## magnesium chromate(VI) (MgCrO4) (Cmcm, no. 63)
HSE06 hybrid DFT results
calculated energy band gap: 3.61 eV